- zuktamrurite (iron diphosphide): DFT-PBE formation energy -0.6 eV/atom; vs experiment: formation enthalpy -46 kcal/mol (298 K)
- MgP2O6 (magnesium metaphosphate) (C2/m, No. 12): DFT (LDA) formation energy -2.6 eV/atom
- CaPbHfTiO6 (I-4, No. 82): DFT-PBE formation energy -2.8 eV/atom
- Ge5STe4 (Cm, No. 8): PET-MAD-S 1.6 (machine-learned potential) formation energy -0.1 eV/atom
- In3Al2GaZn3O12 (Cm, No. 8): PBE+D3 (remark: doubtful: it includes the strain energy of another functional's geometry) formation energy -2.0 eV/atom
- Co5Pd3N2 (I4/mmm): PET-OMat-S (machine-learned potential) formation energy 0.0 eV/atom
- Th2SiGe (Pmc21, No. 26): PET-MAD-S 1.6 (machine-learned potential) formation energy -0.8 eV/atom
- Ga2AlInO6 (R3, No. 146): DFT-PBEsol formation energy -2.1 eV/atom
- Th2CeO6 (Immm, No. 71): DFT-r2SCAN formation energy -4.0 eV/atom
- AlNbO4 (aluminium niobate) (Pbcn, No. 60): DFT-PBEsol formation energy -2.9 eV/atom
- Ga4Al4N2As5P (Cm, No. 8): DFT-PBE formation energy -0.4 eV/atom
- HfWO4 (Cmmm, No. 65): DFT (LDA) (remark: doubtful: it includes the strain energy of another functional's geometry) formation energy -3.0 eV/atom